DFT results

[B2GP-PLYP-D3(BJ)//ωB97X-D3(BJ)] gas-phase dissociative ionization e⁻ + HfEt(NMe2)3 → HfEt(NMe2)2⁺ (rearranged) + NMe2 + 2 e⁻ (remark: not checked against measurements): minimum energy thermochemically required for the reaction at 0 K = 9.56 eV
[RPBE//rev-vdW-DF2] Al(CH3)2Cl2(ads) → Al(CH3)Cl2(ads) + CH3(ads) on mixed-terminated (Al/Rh) RhAl(110) (remark: this method puts whole depositions too far uphill): ΔrE for separately adsorbed species = -0.24 eV
[HSE06] monoclinic ZrO2, space group P21/c, doped with cadmium (3.12% of cation sites) and containing 1.56% compensating oxygen vacancies, fully relaxed Zr31CdO63 supercell, one special quasi-random structure: ⟨ε^S⟩, static relative permittivity = 19.2, ε_min^S (static, smallest principal value) = 16.3, ε2^S (static, ε1^S ≤ ε2^S ≤ ε3^S, principal values) = 20.0, highest principal static relative permittivity at constant strain = 21.2
[r²SCAN+rVV10//rev-vdW-DF2] reaction Ru(chd)(CO)3* → Ru(CO)3* + chd* on Ru(0001) precovered with 10.1 H per nm², 1.59 nm² cell, chd: 1,3-cyclohexadiene (remark: the same calculation in rev-vdW-DF2 missed its lab check on clean surfaces' barriers; the barrier may be too high, as the path starts above the reactants' lowest state; the search may have missed a lower arrangement of the layer; only an estimate, as no saddle converged): activation energy from the adsorbed reactant = 1.62 eV, transition-state energy relative to the gas-phase reactant = -2.11 eV
[rev-vdW-DF2] reaction Mo((CH3)3CNH2)((CH3)3CN)(NH2)* → Mo((CH3)3CN)(NH2)* + (CH3)3CNH2* on Mo/N-terminated β-Mo2N(001) (remark: this method puts whole depositions too far uphill; the program warned about an electronic state): ΔrE for separately adsorbed species = -0.53 eV
[PBEsol] a single Au adatom on Au(111) under 1.5% of biaxial compression (remark: not checked against measurements): hopping diffusion barrier E_hop along the lowest-barrier direction = 0.117 eV
[r²SCAN+rVV10] amorphous Si3N4 film surface with NH2 and NH site densities of 4.3 and 4.3 nm⁻², respectively, bis(ethylbenzene)molybdenum adsorbed, slab cell with a surface area of 1.16 nm² (remark: crowded by its periodic images; one patch of a glass that a learned potential made; the slab has a lower form): minimum interatomic distance between C of the adsorbed molecule and H of the substrate surface = 2.42 Å, net Bader charge on the adsorbed molecule = -0.01 e
[HSE06 on r²SCAN geometries] In-Ga-Zn oxide (amorphous, 2:1:1 metal atomic ratio), O atom (bonded to 1 In, 1 Ga and 2 Zn; 3.87 Å from the defect) at interstitial H (charge -1; as H on metal; nearest metals In at 1.8 Å, In at 1.9 Å, Ga at 2.8 Å, In at 3.4 Å and Ga at 3.5 Å) (remark: such values missed their lab check; a learned potential made the glass; usually not the lowest form at this charge): ¹⁷O QCC (C_Q) = -2.86 MHz
[B3LYP-D4/C-PCM] third intermediate in the aqueous cleavage of the Si-N bond of Si(NH2)-NH at a corner of the cage Si4(NH)6, whose other corners bear H (a cluster model of silicon nitride) by F⁻, 3 further explicit waters, etchant at 1 mol/L, associative path; at this point: adduct: distance between the central Si and the leaving N = 2.099 Å, new-bond length d(Si–F) = 1.728 Å, angle between the newly formed bond and the leaving-group bond = 175 deg
[B2GP-PLYP-D3(BJ)//ωB97X-D3(BJ)] the gas-phase dissociation NbOCl3 → NbOCl2 + Cl (remark: not checked against measurements): bond dissociation energy (BDE) at 0 K = 4.55 eV
[optB88-vdW//rev-vdW-DF2] the reaction SiHI3* → SiI3* + H* on Si-terminated NiSi2(111) (remark: the same calculation in rev-vdW-DF2 missed its lab check): activation energy from the adsorbed reactant = 0.51 eV, transition-state energy relative to the gas-phase reactant = -0.32 eV
[transition-state theory on r²SCAN+rVV10] native copper oxide modeled as Cu2O(100) with 5.6 bridging OH nm⁻², MoCl5 adsorbed, surface cell area 1.43 nm², p = 10 Pa (remark: not checked against measurements; an electron probably moves on adsorption; includes a rearrangement of the surface): lg θeq for molecular adsorption at 250 °C, with no reactions considered = 0.0
[transition-state theory on rev-vdW-DF2//r²SCAN+rVV10] amorphous Al2O3 surface with an OH density of 7.2 nm⁻², reaction O-[C3H9Si]* + MoCp2H2 → O-MoH(C5H5)2* + [C3H9Si]H (MoCp2H2 = bis(cyclopentadienyl)dihydridomolybdenum) at a full inhibitor layer of (dimethylamino)trimethylsilane (bound by SiMe3(NMe2) + H* → SiC3H9* + C2H7N; 2.7 per nm²), less one molecule per cell,, surface cell area 1.11 nm², p = 10 Pa (remark: not checked against measurements; from a constrained structure, not a true saddle; one patch of a glass that a learned potential made; the slab has a lower form; with estimated vibrations): log10 of the rate constant from the adsorbed state in s⁻¹ at 250 °C = -18.9
[HSE06-D3(BJ)] α-cristobalite SiO2(101) with 4.9 NH2 per nm², band of the antisymmetric N-H stretch of weakly hydrogen-bonded NH2 bonded to Si (7 modes per cell) at the reacting site before the step N-H* + HfCl4 → N-HfCl3* + HCl, 1.6 nm² cell (remark: not checked against measurements; one of several forms of this termination): IR band intensity per simulation cell (electric field along the surface normal) = 43 km/mol
[ωB97M-V//ωB97X-D3(BJ)] gas-phase dissociation Si(OMe)3(O2CH)⁻ → Si(OMe)2(O2CH) + OCH3⁻ (remark: not checked against measurements; the ion is at best metastable): energy change on dissociation at 0 K = 3.15 eV
[HSE06] substitutional defect Sc_W in an unsupported 2H-WSe2 sheet one monolayer thick (remark: not checked against measurements): formation energy of the neutral defect relative to bulk hcp Sc and bulk bcc W = -0.36 eV
[r²SCAN] wurtzite-type Al0.67Sc0.33N with yttrium substituted on 8.33% of the cation sites, (0001) epitaxial film, 0% biaxial strain, alloy modeled by one Al28Sc16Y4N48 SQS (remark: the same calculation in r2SCAN+rVV10 missed its lab check): piezoelectric coupling coefficient kt^2 = 20.5 %
[scalar-relativistic r²SCAN] isolated neutral N–La diatomic system, lowest-lying state found, rV(r)/(Z_1Z_2) in atomic units (remark: not checked against measurements): screening function Φ(R = 0.2 Å) = 0.251, screening function Φ(R = 0.25 Å) = 0.193, screening function Φ(R = 0.3 Å) = 0.153, screening function Φ(R = 0.35 Å) = 0.124, screening function Φ(R = 0.4 Å) = 0.101, screening function Φ(R = 0.45 Å) = 0.0827
[r²SCAN ΔSCF] In-Ga-Zn oxide (amorphous, 3:1:2 metal atomic ratio), Zn atom (neighbours O at 1.97, 1.99 and 1.99 Å; H at 1.63 Å; nearest metal Zn at 2.84 Å; 1.63 Å from the defect) at interstitial H (charge -1; as H on metal; nearest metals Zn at 1.6 Å, Zn at 1.7 Å, Ga at 3.1 Å, In at 3.3 Å and In at 3.3 Å) (remark: not checked against measurements; a learned potential made the glass; usually not the lowest form at this charge; without the cell's charged background, about 0.2 eV higher per unit of positive charge): ΔBE(Zn 2p) relative to the Zn mean in the defect-free film = -0.12 eV
[HSE06-D3(BJ)//r²SCAN+rVV10] amorphous TiO2 surface with an OH density of 4.1 nm⁻², inhibitor layer of bis(dimethylamino)dimethylsilane (bound by SiMe2(NMe2)2 + H* → SiC4H12N* + C2H7N), slab cell with a surface area of 1.46 nm² (remark: r2SCAN+rVV10 missed its lab check on layers' densities and losses; one patch of a glass that a learned potential made): areal density at saturation (limit: no sites left, or further molecules bound more than 0.6 eV less strongly than the first) = 2.0 molecules per nm²
[r²SCAN] amorphous In-Zn-O with In:Zn = 1:1, O atom (bonded to 3 In; 3.43 Å from the defect) at an O vacancy holding one H (charge +1; as H on metal; the missing O was bonded to 4 In; nearest metals In at 2.1 Å, In at 2.2 Å, In at 2.8 Å, Zn at 3.2 Å and In at 3.2 Å) (remark: not checked against measurements; a learned potential made the glass; includes a lasting rearrangement of the glass; without the cell's charged background, about 0.2 eV higher per unit of positive charge; with the core hole its sign may differ): initial-state contribution to the O 1s binding energy shift from the average over O atoms in the defect-free film = -0.30 eV, initial-state O 1s core-level binding energy shift relative to the same atom in the defect-free structure = -0.25 eV
[HSE06] monoclinic HfO2 (P21/c), interstitial C, charge +3, spin 1/2, about C1 symmetry, nucleus: Hf with 7 O at 2.03 to 2.23 Å and 1 C at 2.62 Å, 2.62 Å from the atom with the most spin (remark: this charge is never the stable one; the isotropic part lacks core polarization): smallest-magnitude principal value of the ¹⁷⁷Hf hyperfine tensor = 12.7 MHz, intermediate-magnitude principal value of the ¹⁷⁷Hf hyperfine tensor = 14.0 MHz, hafnium-177 hyperfine interaction tensor eigenvalue farthest from zero = 15.0 MHz
[harmonic transition-state theory on rev-vdW-DF2] reaction Ni(tmeda)Cl2* → Ni(CH3N(CH3)CH2CHN(CH3)CH3)Cl2* + H* on Al/Ni-terminated NiAl(110) precovered with 12.2 Al per nm², 1.64 nm² cell, tmeda: tetramethylethylenediamine (remark: this method missed its lab check on clean surfaces' barriers; the surface itself rearranges; only an estimate, as no saddle converged; may be too fast, as any rise to the separated fragments isn't counted): log10 of the reactive sticking coefficient at 300 °C = 0.0
[rev-vdW-DF2] Al(N(CH3)2)3F adsorbed on the Al/Ir-terminated IrAl(110) surface (remark: this method missed its lab check): reaction energy of formation from solid aluminum and the gases CH4, NH3, HF and H2 = 0.90 eV